Computed values

Within r2SCAN meta-GGA, a (210) slab of common salt (terminated by a half layer of NaCl, with NaCl beneath) is found to have a Δz of surface Cl (positive away from the slab center) of 0.04 Å and a Δz of surface Na (positive away from the slab center) of -0.11 Å. A (001) slab of GaAu2MgSr [#119] (terminated by a half layer of Sr, with Au beneath) was studied in r2SCAN meta-GGA, where its Δz of surface Sr (positive away from the slab center) equals -0.31 Å. A (01-11) slab of V2TbK2RbO8 [#164] (terminated by a half layer of Rb, with KO beneath) was studied in r2SCAN meta-GGA, where its Δz of surface Rb (positive away from the slab center) equals -0.51 Å. A (021) slab of NiMgSc [#63] (Sc-terminated, with MgNi beneath) was studied in r2SCAN meta-GGA, where its Δz of surface Sc (positive away from the slab center) equals -0.18 Å. The (001) surface of LaRuBN [P4/nmm] (ending in N over La) was studied in r2SCAN meta-GGA, where its Δz of surface N (positive away from the slab center) equals -0.01 Å. Within r2SCAN meta-GGA, a (001) slab of FeCa2N2 [#12] (Fe-terminated, with N beneath) is found to have a Δz of surface Fe (positive away from the slab center) of -0.18 Å. A (010) slab of BeZnS2 [#33] (S-terminated, with ZnBe beneath) was studied in r2SCAN meta-GGA, where its Δz of surface S (positive away from the slab center) equals 0.09 Å. Within r2SCAN meta-GGA, a (100) slab of olivine-type sodium tetrachlorozincate (Na-terminated, with 2 Cl beneath) is found to have a Δz of surface Na (positive away from the slab center) of -0.62 Å. A (103) slab of discandium trisulfide [#70] (Sc2S3-terminated, with Sc2S3 beneath) was studied in r2SCAN meta-GGA, where its Δz of surface Sc (positive away from the slab center) equals -0.15 Å. Within r2SCAN+rVV10, a (100) slab of PSe [#14] (Se-terminated, with 2 P beneath) is found to have a Δz of surface Se (positive away from the slab center) of -0.01 Å. Within r2SCAN meta-GGA, a (001) slab of CrSr2N3 [#2] (N-terminated, with Sr beneath) is found to have a Δz of surface N (positive away from the slab center) of -0.07 Å. Within r2SCAN meta-GGA, a (121) slab of CaSr3Ge2 [#72] (Sr-terminated, with Sr and SrCa beneath) is found to have a Δz of surface Sr (positive away from the slab center) of -0.70 Å. A (110) slab of TaTiO4 [#109] (terminated by 2 O, with TiTa beneath) was studied in r2SCAN+U, where its Δz of surface O (positive away from the slab center) equals 0.05 Å. A (110) slab of Al3Fe4Ge [#123] (Al3Fe4Ge-terminated, with Al3Fe4Ge beneath) was studied in r2SCAN meta-GGA, where its Δz of surface Al (positive away from the slab center) equals 0.16 Å and its Δz of surface Ge (positive away from the slab center) equals 0.40 Å. A (130) slab of CuYSrSe2S [#63] (Cu-terminated, with SrS beneath) was studied in r2SCAN meta-GGA, where its Δz of surface Cu (positive away from the slab center) equals -0.56 Å. Within r2SCAN meta-GGA, a (001) slab of Fe5C2 [#15] (FeC-terminated, with Fe beneath) is found to have a Δz of surface Fe (positive away from the slab center) of -0.13 Å and a Δz of surface C (positive away from the slab center) of -0.16 Å. A (10-1) slab of ScBi3Se6 [#11] (terminated by Bi (out of BiSe), with Se (out of BiSe) and Se beneath) was studied in r2SCAN+rVV10, where its Δz of surface Bi (positive away from the slab center) equals 0.04 Å. Within r2SCAN meta-GGA, a (110) slab of cubic Heusler GaMnNi2 (GaMnNi2-terminated, with GaMnNi2 beneath) is found to have a Δz of surface Ni (positive away from the slab center) of -0.13 Å, a Δz of surface Mn (positive away from the slab center) of 0.12 Å and a Δz of surface Ga (positive away from the slab center) of 0.11 Å. Within r2SCAN meta-GGA, a (101) slab of Cu4Si [#87] (Cu-terminated, with Cu and Si beneath) is found to have a Δz of surface Cu (positive away from the slab center) of -0.20 Å. The (0001) surface of hcp Ru [P63/mmc] (ending in Ru over Ru) was studied in r2SCAN meta-GGA, where its Δz of surface Ru (positive away from the slab center) equals -0.07 Å. A (010) slab of Cu3Sr2 [#63] (Sr-terminated, with Cu beneath) was studied in r2SCAN meta-GGA, where its Δz of surface Sr (positive away from the slab center) equals 0.02 Å. Within r2SCAN meta-GGA, a (111) slab of Tl5Pr3 [#63] (Pr-terminated, with Pr and 2 Tl beneath) is found to have a Δz of surface Pr (positive away from the slab center) of -0.27 Å. A (100) slab of alpha-Sn3Co (terminated by 2 Sn, with Co beneath) was studied in r2SCAN meta-GGA, where its Δz of surface Sn (positive away from the slab center) equals 0.17 Å. Within r2SCAN meta-GGA, a (110) slab of Mg3Gd [#225] (Mg3Gd-terminated, with Mg3Gd beneath) is found to have a Δz of surface Gd (positive away from the slab center) of -0.15 Å.